crystal & space group & system & method & remark & result \\
\hline
monoclinic ZrO2 & - & nitrogen–aluminum defect pair (N_O–Al_Zr), charge state -1, total spin 1/2, O site with CN = 3 (avg. O–Zr 2.09 Å), point group ≈ C1 & DD-PBE0 on HSE06 geometries & this charge is never the stable one & sum of Al atomic spin populations 0.00 electrons; sum of N atomic spin populations 0.88 electrons; sum of O atomic spin populations 0.13 electrons; sum of Zr atomic spin populations 0.00 electrons \\
wurtzite AlN & P63mc & Ga on Al's site next to a vacancy of N, net spin 0 μB at charge -1 and 1 μB at charge -2, in a metastable form at charge -1 & HISS & a lower electronic state was found; such values missed their lab check & luminescence band width at 0 K for capture of a hole by the defect with charge -2 0.48 eV \\
In-Ga-O in the amorphous phase (In:Ga at. ratio 3:1) & - & In atom (bonded to 6 O; 3.83 Å from the defect) at an O vacancy (charge +2; the missing O was bonded to 4 In; nearest metals In at 2.1 Å, In at 2.2 Å, In at 2.4 Å, In at 2.6 Å and In at 3.5 Å) & r2SCAN & not checked against measurements; a learned potential made the glass; the structure isn't a minimum in HSE06; without the cell's charged background, about 0.2 eV higher per unit of positive charge; with the core hole its sign may differ & initial-state chemical shift of the In 1s binding energy from its mean in the defect-free film 0.08 eV; In 1s binding energy shift in the initial-state approximation, relative to the same atom without the defect 0.15 eV \\
oxygen vacancy in amorphous SnO2 & - & - & HISS & a learned potential made the glass; leaves out levels buried in the valence band; some of its traps are shallow in r2SCAN, and may ionise in a larger cell & std. dev. over sites of the occupied defect KS level, charge 0 0.50 eV \\
Co/Si-terminated CoSi2(110) slab with In substituted for one of its top-layer Si atoms & - & - & BEEF-vdW on rescaled rev-vdW-DF2 geometries & the same calculation in rev-vdW-DF2 missed its lab check on pure metals & substitutional incorporation energy (In source: gaseous InH3 minus 3/2 H2, Si sink: crystalline Si) -1.80 eV; segregation energy relative to the equivalent site 3.8 Å below the surface (negative if this site is favored) -1.78 eV \\
Ta at the Σ5 (210)[001] symmetric tilt boundary in body-centred cubic W & - & number of solute atoms per unit GB area = 1.11 nm⁻² & r2SCAN & this method missed its lab check & ΔE_seg of the lowest-energy segregation site vs. the most stable bulk W site (negative = favourable) -0.34 eV \\
aqueous-phase peracetic acid oxidation of the Ge-Sn bond in a GeH2(OH)-SnH3 cluster representing GeSn & - & oxidation by a one-step mechanism, 1 mol dm⁻³ etchant, 3 explicit water molecules added & r²SCAN-D4/SMD//B3LYP-D4 & this method missed its lab check; the change with temperature is unreliable; another saddle is lower in this method & lg(k/s⁻¹) per bond from Eyring theory at 80 °C and c(etchant) = 1 mol/L -1.3 \\
amorphous SiO2 surface model (OH coverage = 4.1 nm⁻²) & - & band of the antisymmetric C-H stretch of CH3 bonded to C (2 modes per cell) at the reacting site after the step O-H* + O-Si(nPr)Cl2* → (O)2Si(nPr)Cl* + HCl (earlier: Si(nPr)Cl3 binds at O-H and loses Cl as HCl), 1.5 nm² per periodic cell & PBEsol & not checked against measurements; one small patch, and a learned potential made the glass; the product may have lower forms; rough, from few k-points & integrated IR absorption intensity per cell, summed over both in-plane polarisations 45 km/mol \\